Computed values

Crystal; Case; Method; Remark; Shortest edge length of the pseudo-cubic unit cell [Å]; Intermediate axis length of the pseudocubic unit cell [Å]; Largest pseudocubic lattice parameter [Å]
P42/nmc tetragonal HfO₂:(Nb,N), Nb on 12.5% of cation sites, N on 6.25% of anion sites; stress-free, Hf₂₈Nb₄O₆₀N₄ SQS supercell, one configuration; DFT (PBEsol); not checked against measurements; 5.043; 5.052; 5.189
tin-doped o-HfO₂ (Pbcn), dopant content 6.25% of cation sites; stress-free, Hf₃₀Sn₂O₆₄ SQS supercell, one configuration; r²SCAN+rVV10; not checked against measurements; 4.895; 5.203; 5.711
Hf₀.₅Zr₀.₅O₂ with the monoclinic P21/c structure, Sr acceptors on 3.12% of the cation sublattice, O-site vacancies (1.56%) providing charge compensation; coherent with the (111) plane of the polar phase at +2% biaxial strain, in its own most stable orientation, one SQS supercell (Zr₁₆Hf₁₅SrO₆₃); r2SCAN meta-GGA; not checked against measurements; 4.980; 5.154; 5.339
monoclinic P21/c phase of Hf₀.₅Zr₀.₅O₂ with 6.25 cat.% Sn and an uncompensated O-vacancy site fraction of 3.12%; stress-free, Hf₁₅Zr₁₅Sn₂O₆₂ SQS supercell, one configuration; r2SCAN meta-GGA; not checked against measurements; 5.111; 5.197; 5.319
monoclinic (P21/c) Hf0.5Zr0.5O2 with In on 6.25% of the cation sites and Ta on 6.25% of the cation sites; stress-free, one quasi-random Hf14Zr14In2Ta2O64 cell; DFT (PBEsol); not checked against measurements; 5.109; 5.189; 5.281
(Al, W) co-doped monoclinic ZrO₂ (P21/c) with 6.25% Al and 3.12% W on the cation sites; stress-free, Zr₂₉Al₂WO₆₄ SQS supercell, one configuration; HSE06 hybrid DFT; not checked against measurements; 5.121; 5.142; 5.335
monoclinic (P21/c) ZrO2 with La on 6.25% of the cation sites and compensating vacancies on 1.56% of the O sites, with the dopants filling adjacent cation planes in turn, normal to the polar phase's c axis; stress-free, Zr30La2O63 cell; DFT-LDA; not checked against measurements; 5.126; 5.210; 5.258
(Y, Nb) co-doped monoclinic HfO₂ (P21/c) with 3.12% Y and 3.12% Nb on the cation sites; stress-free, Hf₃₀YNbO₆₄ SQS supercell, one configuration; HSE06 hybrid DFT; not checked against measurements; 5.132; 5.177; 5.307
antipolar orthorhombic (Pbca) HfO2 with Zr on 50% of the cation sites, with the dopants filling adjacent cation planes in turn, normal to the polar phase's c axis; stress-free, Hf16Zr16O64 cell; r²SCAN+rVV10; -; 5.012; 5.066; 5.239
12.5 cat.% Y + 6.25 cat.% Si co-doped tetragonal ZrO₂ (P42/nmc) with compensating O vacancies on 3.12% of O sites; stress-free, Zr₂₆Y₄Si₂O₆₂ SQS supercell, one configuration; r²SCAN+rVV10; not checked against measurements; 5.109; 5.142; 5.148
tetragonal (P42/nmc) HfO2 with Y on 9.38% of the cation sites and P on 9.38% of the cation sites; stress-free, one quasi-random Hf26Y3P3O64 cell; r2SCAN meta-GGA; "not checked against measurements; the tetragonal cell is distorted, and is tetragonal only on average"; 5.094; 5.108; 5.200
P42/nmc tetragonal ZrO₂ containing 6.25% germanium on the metal sites; coherent with the (111) plane of the polar phase at +1% biaxial strain, in its own most stable orientation, one SQS supercell (Zr₃₀Ge₂O₆₄); r²SCAN+rVV10; not checked against measurements; 5.078; 5.094; 5.235
ZrO₂ with the monoclinic P21/c structure, Ca acceptors on 3.12% of the cation sublattice, O-site vacancies (1.56%) providing charge compensation; coherent with the (111) plane of the polar phase at +3% biaxial strain, in its own most stable orientation, one SQS supercell (Zr₃₁CaO₆₃); r2SCAN meta-GGA; not checked against measurements; 5.021; 5.193; 5.376
nonpolar Pbcn phase of HfO₂ with 6.25% of the cations replaced by Al, 3.12% by Ti and 1.56% of the O atoms removed for charge neutrality; stress-free, Hf₂₉Al₂TiO₆₃ SQS supercell, one configuration; r²SCAN+rVV10; not checked against measurements; 4.884; 5.158; 5.645
m-phase Hf₀.₅Zr₀.₅O₂ (P21/c) with a silicon content of 6.25% of all cations; stress-free, Hf₁₅Zr₁₅Si₂O₆₄ SQS supercell, one configuration; DFT (PBEsol); not checked against measurements; 5.117; 5.121; 5.330
tetragonal (P42/nmc) ZrO2 with Fe on 18.8% of the cation sites and compensating vacancies on 4.69% of the O sites; stress-free, one quasi-random Zr26Fe6O61 cell; r2SCAN meta-GGA; "not checked against measurements; the tetragonal cell is distorted, and is tetragonal only on average; an electronic state is unsure"; 5.066; 5.086; 5.162
monoclinic (P21/c) Hf0.5Zr0.5O2 with Lu on 6.25% of the cation sites and compensating vacancies on 1.56% of the O sites; clamped to the polar phase's (001) plane at +2% biaxial strain, in its own lowest orientation, one quasi-random Hf15Zr15Lu2O63 cell; r²SCAN+rVV10; not checked against measurements; 5.147; 5.152; 5.360
HfO₂:Gd,Si (P21/c monoclinic), Gd on 6.25% and Si on 3.12% of cation sites, compensating vacancies on 1.56% of O sites; stress-free, Hf₂₉Gd₂SiO₆₃ SQS supercell, one configuration; HSE06 hybrid DFT; not checked against measurements; 5.156; 5.178; 5.341
antipolar orthorhombic (Pbca) HfO2 with Gd on 12.5% of the cation sites and Ta on 12.5% of the cation sites; stress-free, one quasi-random Hf24Gd4Ta4O64 cell; r2SCAN meta-GGA; not checked against measurements; 5.040; 5.099; 5.251
tetragonal (P42/nmc) Hf0.5Zr0.5O2 with uncompensated vacancies on 4.69% of the O sites; stress-free, one quasi-random Hf16Zr16O61 cell; HSE06 hybrid DFT; not checked against measurements; 5.057; 5.059; 5.177
antipolar orthorhombic Hf₀.₅Zr₀.₅O₂ (space group Pbca) with substitutional niobium at 12.5% of cation sites and charge-compensating vacancies at 3.12% of cation sites; stress-free, Zr₁₄Hf₁₃Nb₄O₆₄ SQS supercell, one configuration; DFT (PBEsol); not checked against measurements; 4.980; 5.048; 5.225
tetragonal (P42/nmc) HfO2 with Ce on 12.5% of the cation sites; clamped to the polar phase's (111) plane at +2% biaxial strain, in its own lowest orientation, one quasi-random Hf28Ce4O64 cell; DFT-LDA; "not checked against measurements; the tetragonal cell is distorted, and is tetragonal only on average"; 5.081; 5.109; 5.182
Hf₀.₂₅Zr₀.₇₅O₂ with the monoclinic P21/c structure, Sr acceptors on 3.12% of the cation sublattice, O-site vacancies (1.56%) providing charge compensation; stress-free, Zr₂₄Hf₇SrO₆₃ SQS supercell, one configuration; r²SCAN+rVV10; not checked against measurements; 5.129; 5.234; 5.295
ZrO₂ with the monoclinic P21/c structure, Er acceptors on 6.25% of the cation sublattice, O-site vacancies (1.56%) providing charge compensation; coherent with the (001) plane of the polar phase at +2% biaxial strain, in its own most stable orientation, one SQS supercell (Zr₃₀Er₂O₆₃); r²SCAN+rVV10; not checked against measurements; 5.177; 5.179; 5.385